{"compound": "AlGa₆InN₈", "space_group": "No. 216", "system": "neutral nitrogen monovacancy (VN) (next to 3 Ga and 1 In), 32-atom host supercell", "method": "RS-DDH", "computed widest band gap in the vicinity of the Fermi level [eV]": 1.958, "computed electronic gap between occupied and empty levels [eV]": 0.000}
{"compound": "Fe₃Ce₂LaGe₉", "space_group": "No. 42", "method": "PET-OMat-S (machine-learned potential)", "Debye temperature from elastic constants [K]": 321.7}
{"compound": "ZrTi3C2S2", "space_group": "P3m1", "system": "neutral C-on-S antisite (next to 6 Ti), 32-atom cell, from the pure elements", "method": "SevenNet-0 (machine-learned potential)", "ΔE_f [eV]": 2.56}
{"compound": "LiSr4Bi3O12", "space_group": "Im-3m", "method": "hybrid DFT (HSE06)", "remark": "doubtful", "orientationally averaged effective hole mass (harmonic average) [mₑ]": 1.309}
{"compound": "ZnHf₄C₂Sb", "space_group": "No. 187", "system": "tantalum on the hafnium site (TaHf) (site 1 of 2), on 1 of 16 sublattice sites", "method": "AM05", "DOS near E_F (about ±0.4 eV) [states/eV per atom]": 0.474}
{"compound": "BiPtAs", "space_group": "No. 198", "method": "DFT-PBEsol", "remark": "doubtful", "reflectivity at 589 nm [%]": 59.86, "index of refraction at 589 nm": 4.210, "k at 589 nm": 3.849}
{"compound": "TaHf₂S₄Se₂", "space_group": "No. 156", "system": "iron on the tantalum site (FeTa), on 1 of 4 sublattice sites", "method": "DFT-PBEsol", "DOS near E_F (about ±0.4 eV) [states/eV per atom]": 0.234}
{"compound": "(001)-oriented Y₄Ge₂N surface", "space_group": "No. 139", "system": "7.5 Å thick", "method": "DFT (r2SCAN)", "DOS near E_F (about ±0.2 eV) [states/eV per atom]": 0.713}
{"compound": "Cu₃CoSc₄", "space_group": "No. 123", "method": "DFT-PBEsol", "C13 [GPa]": 80.56, "C33 [GPa]": 149.4, "C44 [GPa]": 50.35, "largest local magnetic moment (spin contribution) [Bohr magnetons]": 0.524, "VRH Poisson's ratio": 0.312, "longitudinal sound velocity v_l (polycrystalline) [km/s]": 5.421}
{"compound": "orthorhombic copper germanate", "space_group": "No. 51", "system": "boron on the germanium site (BGe), on 1 of 8 sublattice sites", "method": "rVV10", "remark": "not the ground state", "total spin moment m_s of the cell [Bohr magnetons]": 7, "largest local magnetic moment (spin contribution) [Bohr magnetons]": 0.584}
{"compound": "chalcopyrite zinc germanium arsenide", "system": "platinum on the germanium site (PtGe), on 1 of 8 sublattice sites", "method": "optB86b-vdW", "remark": "doubtful: it includes the strain energy of another functional's geometry", "substitution energy [eV]": 0.79}
{"compound": "cubic perovskite MoBaO₃", "system": "calcium on the molybdenum site (CaMo), on 1 of 8 sublattice sites", "method": "rev-vdW-DF2", "remark": "doubtful", "substitution energy [eV]": -2.36}
{"compound": "SrMnZrN3", "system": "(110) film, about 9 Å thick (on the ordered crystal's own axes)", "method": "DFT-PBEsol", "unit-cell edge length a [Å]": 7.498, "lattice parameter b [Å]": 7.899, "mean nearest-neighbor separation [Å]": 2.003, "thickness between the outermost atoms [Å]": 8.702}
{"compound": "AlInS₃", "system": "phosphorus on the sulfur site (PS) (site 1 of 3) in a sheet, on 1 of 24 sublattice sites", "method": "hybrid DFT (HSE06)", "remark": "doubtful", "VBM depth below vacuum [eV]": 7.02}
{"compound": "(010)-oriented WSi₂C₃ surface", "space_group": "No. 44", "system": "4.8 Å thick", "method": "DFT-PBEsol", "surface energy per unit area [J m-2]": 1.60}
{"compound": "(100)-oriented Mo₄W₃Ta₄ surface", "space_group": "No. 12", "system": "14.3 Å thick", "method": "PBEsol+DMFT", "largest persistent d-electron local moment in the paramagnet [Bohr magnetons]": 0.078, "instantaneous d-shell moment (maximum over sites) [Bohr magnetons]": 1.746, "quasiparticle mass renormalization": 1.032}